DFT results

We ran PBE0-D3(BJ)//ωB97X-D3(BJ) on the metathesis reaction BBr3 + SiH2Cl2 → BHBr2 + SiHBrCl2 in the gas phase (remark: not checked against measurements) and found that its activation enthalpy at 298 K (from separated reactants, singlet path) is 63.5 kJ/mol.

We ran r2SCAN-D4//ωB97X-D3(BJ) on the gas-phase ligand exchange TiCpCl3 + SiH3N(CH3)2 → Ti(N(CH3)2)CpCl2 + SiH3Cl (remark: not checked against measurements) and found that its activation enthalpy at 298 K (from separated reactants, singlet path) is 59.9 kJ/mol.

When the gas-phase ligand exchange Ti(CH3)Cl3 + Al(N(CH3)2)3 → Ti(N(CH3)2)Cl3 + Al(N(CH3)2)2(CH3) is calculated with PW6B95-D3(BJ)//ωB97X-D3(BJ) (remark: not checked against measurements), the activation enthalpy at 298 K (from separated reactants, singlet path) is -26.9 kJ/mol.

When the vapor-phase abstraction reaction between CuCl and GeH3 that yields a free Cu atom and GeH3Cl is calculated with r2SCAN-D4//ωB97X-D3(BJ) (remark: the same calculation in ωB97M-V missed its lab check on activation energies; the saddle lies below the separated products), the activation enthalpy at 298 K (from separated reactants, doublet path) is -65.5 kJ/mol.